Relaxed structures from a DFT study of In on Al's site in Ga3AlAs4 (P-43m)

They can include metastable forms and reference structures, such as a clean host or a free molecule. Learned potentials proposed many of the starting structures, and made any amorphous part.

A periodic cell (Al5As24Ga18In), relaxed in r2SCAN:
48
Lattice="-5.6712 -5.6712 5.6712 -5.6712 5.6712 5.6712 -5.6712 0 -11.3425" pbc="T T T"
As -7.072 1.402 -7.1
Ga -8.481 -2.806 -5.669
Al -5.658 0.004 -5.683
Ga -8.48 2.808 -5.674
As -7.07 -1.39 -4.253
As -9.927 1.42 -4.255
As -9.846 -4.172 -4.174
Ga -14.155 -0.001 -2.854
Ga -2.861 0.002 -2.864
Ga -11.34 -2.804 -2.811
Ga -5.672 -2.828 -2.836
Ga -8.508 0.008 -2.838
Ga -11.344 2.806 -2.807
As -7.078 -4.24 -1.399
As -9.927 -1.387 -1.399
As -4.253 -1.416 -1.421
As -12.763 1.399 -1.392
As -7.088 1.427 -1.426
As -9.922 4.25 -1.418
Ga -8.508 -2.82 -0.002
Al -11.344 0.005 0.026
Al -5.674 0.005 -0.027
Ga -8.508 2.832 -0.002
As -9.936 -4.24 1.398
As -12.763 -1.417 1.42
As -7.09 -1.386 1.396
As -9.927 1.427 1.424
As -4.252 1.399 1.391
As -7.095 4.25 1.416
Ga -11.344 -2.829 2.833
Ga -5.676 -2.803 2.807
Ga -8.508 0.008 2.836
Ga -5.672 2.806 2.803
Ga -14.154 0.002 2.862
Ga -2.861 -0.002 2.851
As -7.167 -4.172 4.171
As -4.174 4.169 4.17
As -9.946 -1.391 4.252
As -4.269 -1.417 4.268
As -7.088 1.419 4.254
Ga -8.534 -2.807 5.664
Al -11.358 0.003 5.683
Al -5.672 0.006 5.671
Ga -8.537 2.808 5.669
In -5.671 5.665 5.67
As -7.076 -1.417 7.072
As -9.943 1.402 7.098
As -7.171 4.167 7.17

A periodic cell (Al11As48Ga36In), relaxed in r2SCAN:
96
Lattice="5.6712 11.3425 5.6712 5.6712 5.6712 -11.3425 -5.6712 11.3425 -5.6712" pbc="T T T"
Ga -0.001 14.151 -14.151
As 1.417 15.595 -12.757
Al 0.004 11.343 -11.341
Ga 2.838 14.175 -11.342
Al 0.002 17.012 -11.342
Ga 2.838 19.85 -11.338
As 4.256 9.925 -9.926
As 1.421 12.757 -9.926
As -1.416 15.595 -9.929
As 4.256 15.593 -9.927
As 1.419 18.428 -9.926
As 4.256 21.27 -9.925
Ga 5.674 8.531 -8.481
Ga 2.837 11.338 -8.505
Ga -0.001 14.172 -8.512
Ga 5.673 14.173 -8.506
Ga 2.839 17.009 -8.509
Ga 5.671 19.848 -8.509
Ga 2.835 22.678 -8.502
As 4.256 7.085 -7.088
As 1.414 9.923 -7.088
As 7.089 9.944 -7.066
As -1.416 12.757 -7.087
As 4.254 12.757 -7.088
As 1.419 15.588 -7.097
As 7.088 15.593 -7.088
As 4.258 18.427 -7.091
As 1.413 21.264 -7.086
As 7.074 21.283 -7.095
As 4.246 24.085 -7.069
Al 0.002 5.672 -5.668
Ga -2.808 8.48 -5.673
Ga 2.831 8.501 -5.673
Al 0.001 11.341 -5.671
Al 5.656 11.339 -5.66
Ga 8.479 14.148 -5.669
Ga -2.809 14.202 -5.669
Ga 2.834 14.174 -5.673
Al 0.012 17.01 -5.688
Al 5.673 17.011 -5.673
Ga 2.838 19.846 -5.677
Ga 8.483 19.871 -5.672
As 1.417 7.085 -4.251
As -1.415 9.924 -4.255
As 4.246 9.917 -4.253
As 1.416 12.757 -4.253
As -1.394 15.615 -4.254
As 4.256 15.593 -4.259
As 1.427 18.411 -4.274
As 7.091 18.424 -4.256
As 4.273 21.259 -4.273
As 7.068 12.74 -4.245
As -4.175 12.836 -4.175
As 9.846 15.514 -4.175
Ga 0.003 19.82 -2.864
Ga 2.864 22.678 -2.859
Ga 2.838 5.667 -2.835
Ga 0.001 8.504 -2.834
Ga 5.67 8.503 -2.838
Ga -2.81 11.339 -2.811
Ga 2.834 11.338 -2.833
Ga 0.005 14.179 -2.834
Ga 5.666 14.175 -2.834
Ga -2.834 17.011 -2.835
Ga 2.841 17.007 -2.838
Ga 8.484 17.007 -2.808
Ga 5.675 19.846 -2.84
As 1.497 21.185 -1.497
As 1.417 4.253 -1.416
As -1.417 7.083 -1.418
As 4.255 7.085 -1.418
As 1.417 9.921 -1.416
As -1.401 12.762 -1.402
As 4.252 12.755 -1.415
As 1.418 15.599 -1.416
As 7.07 15.588 -1.399
As -1.417 18.43 -1.417
As 4.274 18.414 -1.426
Al 0.001 5.669 0
Ga 2.837 8.502 0.001
Al 0.001 11.336 0
Al 5.671 11.34 0
Ga 2.835 14.177 -0.001
Ga 8.503 14.175 0.003
Al 0 17.014 -0.001
In 0.001 22.68 0
As 1.418 7.083 1.417
As 4.256 9.922 1.415
As 1.403 12.759 1.403
As 7.087 12.754 1.419
As 4.249 15.612 1.402
As 1.415 18.431 1.415
Ga 2.814 11.338 2.814
Ga 5.671 14.2 2.811
Ga 2.833 17.013 2.832
As 4.177 12.835 4.177

A periodic cell (Al5As24Ga18In), relaxed in HSE06:
48
Lattice="-5.6712 -5.6712 5.6712 -5.6712 5.6712 5.6712 -5.6712 0 -11.3425" pbc="T T T"
As -7.072 1.402 -7.1
Ga -8.481 -2.806 -5.669
Al -5.658 0.004 -5.683
Ga -8.48 2.808 -5.674
As -7.07 -1.39 -4.253
As -9.927 1.42 -4.255
As -9.846 -4.172 -4.174
Ga -14.155 -0.001 -2.854
Ga -2.861 0.002 -2.864
Ga -11.34 -2.804 -2.811
Ga -5.672 -2.828 -2.836
Ga -8.508 0.008 -2.838
Ga -11.344 2.806 -2.807
As -7.078 -4.24 -1.399
As -9.927 -1.387 -1.399
As -4.253 -1.416 -1.421
As -12.763 1.399 -1.392
As -7.088 1.427 -1.426
As -9.922 4.25 -1.418
Ga -8.508 -2.82 -0.002
Al -11.344 0.005 0.026
Al -5.674 0.005 -0.027
Ga -8.508 2.832 -0.002
As -9.936 -4.24 1.398
As -12.763 -1.417 1.42
As -7.09 -1.386 1.396
As -9.927 1.427 1.424
As -4.252 1.399 1.391
As -7.095 4.25 1.416
Ga -11.344 -2.829 2.833
Ga -5.676 -2.803 2.807
Ga -8.508 0.008 2.836
Ga -5.672 2.806 2.803
Ga -14.154 0.002 2.862
Ga -2.861 -0.002 2.851
As -7.167 -4.172 4.171
As -4.174 4.169 4.17
As -9.946 -1.391 4.252
As -4.269 -1.417 4.268
As -7.088 1.419 4.254
Ga -8.534 -2.807 5.664
Al -11.358 0.003 5.683
Al -5.672 0.006 5.671
Ga -8.537 2.808 5.669
In -5.671 5.665 5.67
As -7.076 -1.417 7.072
As -9.943 1.402 7.098
As -7.171 4.167 7.17

A periodic cell (Al5As24Ga18In), relaxed in DD-RSH-CAM:
48
Lattice="-5.6712 -5.6712 5.6712 -5.6712 5.6712 5.6712 -5.6712 0 -11.3425" pbc="T T T"
As -7.068 1.397 -7.097
Ga -8.481 -2.807 -5.669
Al -5.659 0.005 -5.682
Ga -8.48 2.807 -5.674
As -7.065 -1.386 -4.258
As -9.931 1.416 -4.259
As -9.849 -4.176 -4.177
Ga -14.155 -0.002 -2.854
Ga -2.861 0.001 -2.865
Ga -11.34 -2.804 -2.811
Ga -5.672 -2.828 -2.836
Ga -8.508 0.007 -2.838
Ga -11.344 2.807 -2.807
As -7.074 -4.245 -1.396
As -9.932 -1.382 -1.393
As -4.257 -1.411 -1.416
As -12.759 1.395 -1.389
As -7.084 1.422 -1.422
As -9.927 4.255 -1.412
Ga -8.508 -2.821 -0.003
Al -11.344 0.006 0.027
Al -5.674 0.007 -0.026
Ga -8.508 2.831 -0.003
As -9.94 -4.244 1.395
As -12.759 -1.413 1.415
As -7.085 -1.382 1.391
As -9.931 1.423 1.421
As -4.255 1.395 1.387
As -7.09 4.254 1.412
Ga -11.344 -2.829 2.832
Ga -5.675 -2.803 2.806
Ga -8.508 0.007 2.836
Ga -5.672 2.806 2.803
Ga -14.154 0.001 2.862
Ga -2.861 -0.003 2.851
As -7.163 -4.176 4.174
As -4.178 4.174 4.175
As -9.951 -1.386 4.257
As -4.274 -1.412 4.273
As -7.083 1.415 4.257
Ga -8.535 -2.808 5.664
Al -11.359 0.004 5.683
Al -5.673 0.007 5.672
Ga -8.537 2.807 5.668
In -5.671 5.666 5.671
As -7.071 -1.413 7.068
As -9.947 1.398 7.095
As -7.167 4.171 7.165
